First-principles data

compound, symmetry, case, functional, remark, "log₁₀ D*_F (800 K, perfect crystal, MD with DFT-corrected potential, value or upper limit) [cm²/s]", "log₁₀ of the 800 K F ionic conductivity σ (defect-free lattice, may be an upper limit) [log₁₀ of S/cm]"
BaPb2F6, "Pnma, #62", -, "PET-MAD corrected by r2SCAN+U, by classical dynamics", an upper limit, -7.61, -2.67
Rb2SrPbF6, P21/c, "element: F, temperature: 800, vacancies: 0", "PET-MAD corrected by r2SCAN+U, by classical dynamics", an upper limit, -7.18, -2.51